First-principles data

[DFT (PBE)] tetragonal H4 Li2 Ni1 (space group #139), cell parameters taken from Li2PdH4: C13 = -5.69 GPa, C33 = 55.22 GPa, C44 = 3.18 GPa, ν (Hill average) = 0.235